1. tetragonal ordered Cs<sub>0.5</sub>Na<sub>0.5</sub>F [P4/mmm, #123]: PET-MAD-S 1.6 (machine-learned potential) elastic constant C<sub>44</sub> 8.49 GPa
2. tetragonal Ga<sub>3</sub>P<sub>2</sub>Sb [I-4m2, #119], on the lattice of Ga3As2Sb: PBEsol elastic constant C<sub>44</sub> 46.11 GPa, ν<sub>VRH</sub> 0.175, polycrystalline P-wave velocity 4.713 km/s, transverse acoustic velocity v<sub>T</sub> in polycrystalline form 2.959 km/s, θ<sub>D</sub>^el 333.4 K
3. RbLaSi2O6 [P4/mmm]: MACE-MPA-0 (machine-learned potential) elastic constant C<sub>44</sub> 190.8 GPa
4. rhombohedral CrIr<sub>3</sub>Si<sub>4</sub> [R3, #146]: PET-OMat-S (machine-learned potential) elastic constant C<sub>44</sub> 44.69 GPa
5. hexagonal NbCu [P-6m2, #187]: PBE elastic constant C<sub>44</sub> 52.49 GPa
6. VCrN2 [P4/mmm]: SevenNet-l3i5 (machine-learned potential) elastic constant C<sub>44</sub> 28.10 GPa, ν<sub>VRH</sub> 0.414
7. hexagonal K<sub>2</sub>CdZnBi<sub>2</sub> [P-6m2, #187]: r2SCAN (remark: doubtful) elastic constant C<sub>44</sub> 9.54 GPa, ν<sub>VRH</sub> 0.236, polycrystalline P-wave velocity 2.737 km/s, transverse acoustic velocity v<sub>T</sub> in polycrystalline form 1.609 km/s, θ<sub>D</sub>^el 161.3 K
8. cubic Rh (metallic rhodium) [Fm-3m, #225]: LDA elastic constant C<sub>44</sub> 226.4 GPa; vs expt.: C44 = 184 GPa (fcc, 300 K)
9. rhombohedral Ge<sub>2</sub>ZrTiO<sub>6</sub> [R3m, #160]: SevenNet-0 (machine-learned potential) elastic constant C<sub>44</sub> 18.86 GPa, ν<sub>VRH</sub> 0.360, polycrystalline P-wave velocity 5.283 km/s, transverse acoustic velocity v<sub>T</sub> in polycrystalline form 2.470 km/s, θ<sub>D</sub>^el 344.9 K
10. rhombohedral Cd (cadmium metal) [R-3m, #166]: r2SCAN elastic constant C<sub>44</sub> 15.15 GPa
11. trigonal In<sub>4</sub>B<sub>2</sub>P<sub>3</sub>Sb<sub>3</sub> [P3m1, #156]: PET-OMAD-S (machine-learned potential) elastic constant C<sub>44</sub> 22.62 GPa, ν<sub>VRH</sub> 0.312, empirically estimated Vickers hardness 4.231 GPa, polycrystalline P-wave velocity 4.354 km/s, transverse acoustic velocity v<sub>T</sub> in polycrystalline form 2.277 km/s, θ<sub>D</sub>^el 262.7 K
12. rock-salt InSb [Fm-3m]: r²SCAN+SOC elastic constant C<sub>44</sub> 12.65 GPa
13. tetragonal SnHfO<sub>4</sub> [P-42<sub>1</sub>m, #113]: PET-MAD-S 1.6+D3(BJ) (machine-learned potential) elastic constant C<sub>44</sub> 105.5 GPa, ν<sub>VRH</sub> 0.293, polycrystalline P-wave velocity 6.630 km/s, transverse acoustic velocity v<sub>T</sub> in polycrystalline form 3.589 km/s, θ<sub>D</sub>^el 517.4 K
14. rhombohedral ordered Sn<sub>0.2</sub>Si<sub>0.8</sub>C [R3m, #160]: PET-MAD-S 1.6 (machine-learned potential) elastic constant C<sub>44</sub> 121.8 GPa
15. Co2NCl [P3m1]: MACE-MPA-0 (machine-learned potential) (remark: doubtful: it relaxed to a cell whose proportions differ from the given one's by over 8%) elastic constant C<sub>44</sub> 26.53 GPa, ν<sub>VRH</sub> 0.298, polycrystalline P-wave velocity 4.465 km/s, transverse acoustic velocity v<sub>T</sub> in polycrystalline form 2.394 km/s, θ<sub>D</sub>^el 328.4 K
16. tetragonal Al<sub>3</sub>PAs<sub>2</sub> [I-4m2, #119]: PET-OMAD-S (machine-learned potential) elastic constant C<sub>44</sub> 48.95 GPa, ν<sub>VRH</sub> 0.279, empirically estimated Vickers hardness 5.634 GPa, polycrystalline P-wave velocity 6.087 km/s, transverse acoustic velocity v<sub>T</sub> in polycrystalline form 3.369 km/s, θ<sub>D</sub>^el 398.6 K